r2SCAN predicts that Zr3AuN in Pm-3m has an optical dielectric constant (real part, 633 nm) of 6.5 and an imaginary permittivity ε″ at 633 nm of 22.

r2SCAN predicts that Ba3Zn2In2Sn4 in P-3m1 has an optical dielectric constant (real part, 633 nm) of 6.8 and an imaginary permittivity ε″ at 633 nm of 19.

r2SCAN gives La3PtZn3 in Imm2 an optical dielectric constant (real part, 633 nm) of -7.5 and an imaginary permittivity ε″ at 633 nm of 14.

r2SCAN predicts that Y₂Ni₃GaSi₄ in P4̄m2 has an optical dielectric constant (real part, 633 nm) of 6.7 and an imaginary permittivity ε″ at 633 nm of 16.

r2SCAN predicts that Sr₅Rh₂Bi in I4/mcm has an optical dielectric constant (real part, 633 nm) of 4.3 and an imaginary permittivity ε″ at 633 nm of 12.

r2SCAN gives Zn₂Ga₂Al₃ in C2/m an optical dielectric constant (real part, 633 nm) of -52 and an imaginary permittivity ε″ at 633 nm of 31.

r2SCAN+rVV10 gives Pd3SnTe in Pmmn an optical dielectric constant (real part, 633 nm) of -10 and an imaginary permittivity ε″ at 633 nm of 17.

r2SCAN predicts that Ca₂Cu₃ZnGa₄ in P4̄m2 has an optical dielectric constant (real part, 633 nm) of -14 and an imaginary permittivity ε″ at 633 nm of 17.

r2SCAN predicts that Sr₃Cu₂O₇ in I4/mmm has an optical dielectric constant (real part, 633 nm) of -3.8 and an imaginary permittivity ε″ at 633 nm of 7.7.

r2SCAN predicts that CaPtAl4 in Pmma has an optical dielectric constant (real part, 633 nm) of 8.5 and an imaginary permittivity ε″ at 633 nm of 44.

r2SCAN predicts that Hf₃Ni₂Zn₃ in P6̄2m has an optical dielectric constant (real part, 633 nm) of -3.5 and an imaginary permittivity ε″ at 633 nm of 23.

r2SCAN gives ScNi₄Ga₂ in Fmmm an optical dielectric constant (real part, 633 nm) of -2.2 and an imaginary permittivity ε″ at 633 nm of 14.

r2SCAN+rVV10 gives Au3Sn2Bi2 in C2/m an optical dielectric constant (real part, 633 nm) of -13 and an imaginary permittivity ε″ at 633 nm of 26.

r2SCAN+rVV10 gives SrZrAs₂ in R3̄m an optical dielectric constant (real part, 633 nm) of 1.9 and an imaginary permittivity ε″ at 633 nm of 14.

r2SCAN gives YIr₆Ge₄ in P6̄m2 an optical dielectric constant (real part, 633 nm) of 7.1 and an imaginary permittivity ε″ at 633 nm of 19.

r2SCAN predicts that Sc₃Ag₂ in I4/mmm has an optical dielectric constant (real part, 633 nm) of -1.6 and an imaginary permittivity ε″ at 633 nm of 13.

r2SCAN gives Mg₁₄ZrCu in P6̄m2 an optical dielectric constant (real part, 633 nm) of -22 and an imaginary permittivity ε″ at 633 nm of 19.

r2SCAN gives Rh₂Cu in P3̄m1 an optical dielectric constant (real part, 633 nm) of -24 and an imaginary permittivity ε″ at 633 nm of 24.

r2SCAN predicts that Ca₃Au₂Zn₂P₄ in P3̄m1 has an optical dielectric constant (real part, 633 nm) of 16 and an imaginary permittivity ε″ at 633 nm of 3.7.

r2SCAN predicts that RhIrGe2 in Pmn21 has an optical dielectric constant (real part, 633 nm) of 10 and an imaginary permittivity ε″ at 633 nm of 17.

r2SCAN gives Ca₃YS₄ in Cmmm an optical dielectric constant (real part, 633 nm) of 1.7 and an imaginary permittivity ε″ at 633 nm of 0.50.

r2SCAN gives K₃ScZr₂S₆ in C2/m an optical dielectric constant (real part, 633 nm) of 4.3 and an imaginary permittivity ε″ at 633 nm of 0.53.

r2SCAN predicts that Sc₂Pt₄Ga₃ in C2/m has an optical dielectric constant (real part, 633 nm) of -2.8 and an imaginary permittivity ε″ at 633 nm of 19.

r2SCAN gives Ca₃ZnAl₄ in Pmmn an optical dielectric constant (real part, 633 nm) of -1.6 and an imaginary permittivity ε″ at 633 nm of 23.